Simulation summary

surface reaction Ta(NH2)F5(ads) + H(ads) → Ta(NH2)F4(ads) + HF(ads) on N-terminated ε-TaN(10-11) | harmonic transition-state theory on optB88-vdW//rev-vdW-DF2 (remark: the same calculation in rev-vdW-DF2 missed its lab check on barriers; a bond is so stretched that an adsorbate may be little more than its pieces; freeing the products takes more than this barrier; the barrier may be far too high, as the path may not begin at the reactant's lowest pose; the path may not begin at the reactant's pose; only an estimate, as no saddle converged; a reactant or product has no intact minimum) | lg(kf/s⁻¹) at 200 °C, site-normalised, unit coverages: -3.2 | lg(kf/s⁻¹) at 300 °C, site-normalised, unit coverages: -0.4 | lg(kf/s⁻¹) at 400 °C, site-normalised, unit coverages: 1.6
gaseous Mo(allyl)(CO)⁺, quintet, cation of: (allyl)(carbonyl)molybdenum | r2SCAN-D4//ωB97X-D3(BJ) (remark: a ground state's spin is unsure) | triplet–quintet electronic energy gap, E(triplet) − E(quintet): -0.05 eV
amorphous Al2O3 surface bearing 7.2 OH groups per nm², reaction O-H* + WCl5 → O-WCl4* + HCl at a full inhibitor layer of aniline (bound by aniline + OH* → C6H6N* + H2O; 4.5 per nm²), less one molecule per cell,, surface cell area 1.11 nm² | rev-vdW-DF2//r2SCAN+rVV10 (remark: not checked against measurements; a surface atom is drawn up, over an unknown barrier; one patch of a glass that a learned potential made; the slab has a lower form) | reaction energy from the separated reactants to the adsorbed products: 0.31 eV | reaction energy from the separated reactants to the separated products: 0.65 eV
Si, Ga–vacancy complex (GaSi–VSi), charge -1, spin 1, about C3v symmetry, nucleus: Si with 3 Si at 2.37 Å, with the most spin, mean of 3 alike | HSE06 (remark: the isotropic part lacks core polarization) | weakest principal silicon-29 hyperfine coupling: -208 MHz | median-magnitude eigenvalue of A(²⁹Si): -209 MHz | ²⁹Si HF tensor principal value Aii (largest in magnitude): -266 MHz
amorphous oxide with a metal composition of In:Ga:Zn = 4:2:3, In atom (bonded to 5 O; 3.49 Å from the defect) at interstitial H (charge -1; as a hydroxyl; nearest metals Zn at 2.5 Å, In at 2.5 Å, In at 2.5 Å, In at 2.7 Å and Zn at 2.9 Å) | LAK on r2SCAN geometries (remark: such values missed their lab check, which had only other elements; a learned potential made the glass; it may ionize in a larger cell; metals trap two of the electrons, and in HSE06 such forms are almost never as stable as charge +1) | ¹¹⁵In NQCC (C_Q): -237 MHz
wz-AlN:Ca,Sn with 4.17% Ca and 4.17% Sn as percentages of all cation sites, zero stress, one Al44Ca2Sn2N48 special quasirandom structure (SQS) | LDA (remark: the same calculation in r2SCAN+rVV10 missed its lab check) | kt²: 8.6 %
atomic I adsorbed on Si-terminated CoSi2(111) precovered with 16.1 Si per nm², supercell area of 1.12 nm² | rev-vdW-DF2 | closest I(ads)–Si(surf) contact: 2.48 angstrom
cobalt cluster (n = 6) on a monolayer MoSe2 support, before reaction with the surface | HSE06+D3(BJ)//r2SCAN+rVV10 (remark: the same calculation in r2SCAN+rVV10 missed its lab check; the program warned about an electronic state; the flat form isn't level) | energy of the heaped or upright form less the flat-lying form: -0.10 eV
reaction HCOCl(g) + e⁻ → HCO⁻(g) + Cl(g) | r2SCAN-D4//ωB97X-D3(BJ) (remark: not checked against measurements) | thermochemical threshold at 0 K: 3.36 eV
zinc-blende Si0.5Ge0.5, C–H complex (C_{Si}–H_{i}), an ordered alloy, charge 0, spin 1/2, about C3v symmetry, nucleus: Ge with 4 Si at 2.39 to 2.40 Å, 7.54 Å from the atom with the most spin, mean of 3 alike | HSE06 (remark: the isotropic part lacks core polarization) | ⁷³Ge isotropic HF parameter a: -3.39 MHz | ⁷³Ge axial hyperfine parameter b (defined by A∥ = a + 2b): -0.29 MHz
unsupported (011) nanosheet comprising 8 cationic layers of orthorhombic Pca21-Hf0.5Zr0.5O2, polar axis c, Hf and Zr in alternate planes, with 1 × (O²⁻ added on the positive face and O²⁻ taken off on the negative face) per 37 Å² cell | r2SCAN+rVV10 (remark: not checked against measurements; it may have no barrier to the lower form; only metastable) | avg. bond length (cation layer no. 1 from the +P surface): 2.014 angstrom | avg. bond length (cation layer no. 2 from the +P surface): 2.119 angstrom | avg. bond length (cation layer no. 3 from the +P surface): 2.159 angstrom | avg. bond length (cation layer no. 4 from the +P surface): 2.161 angstrom | avg. bond length (cation layer no. 5 from the +P surface): 2.155 angstrom | avg. bond length (cation layer no. 6 from the +P surface): 2.131 angstrom
gas-phase abstraction TS connecting the reactants RuCl4 + SiH3 to the products RuCl3 + SiH3Cl, doublet-state reaction | ωB97X-D3(BJ) | unsigned imaginary frequency νi: 145 cm⁻¹ | q_Hirshfeld (first reactant fragment): 0.02 e | net unpaired spin population on the atoms from the first reactant: 0.12
B27 TiSi, (110) surface orientation, [001] transport direction, no grain boundaries, purely diffuse surface scattering | r2SCAN + a Boltzmann size-effect model (remark: not checked against measurements; its bulk resistivity comes from a calculation that missed its lab check) | resistivity of a 5 nm wide square wire at 295 K: 78.2 uOhm cm | resistivity of a 10 nm wide square wire at 295 K: 49.2 uOhm cm | resistivity of a 20 nm wide square wire at 295 K: 34.3 uOhm cm
pristine TiN(100), reaction [C5H4N]* + MoF6 → F* + [C5H4N]MoF5* at a full inhibitor layer of pyridine (bound by pyridine → C5H4N* + ½ H2; 4.5 per nm²), 1.78 nm² slab cell, gas phase at 10 Pa | transition-state theory on r2SCAN+rVV10 (remark: not checked against measurements; each molecule is taken to wait as the bound ion; from a constrained structure, not a true saddle; its electronic state is in doubt; the adsorbed precursor is ionized, so this holds only at about one per cell; the top may be a constrained point on the way into the layer; with estimated vibrations) | log10 of the first-order pre-exponential factor for reaction of the adsorbed species in s⁻¹ at 400 °C: 11.8 | common logarithm of the forward reaction rate coefficient (per second, from the adsorbed state) at 400 °C: -3.3
gas-phase dissociative ionization e⁻ + YMe2(OH) → YMe(OH)⁺ + CH3 + 2 e⁻ | PBE0-D3(BJ)//ωB97X-D3(BJ) (remark: not checked against measurements) | thermochemical threshold at 0 K: 8.32 eV
the reaction CH3CCHCCH3* → CH3CCHCCH2* + H* on Al/Ir-terminated IrAl(110) | r2SCAN+rVV10//rev-vdW-DF2 (remark: not checked against measurements) | ΔE of reaction with adsorbates at infinite separation: 0.23 eV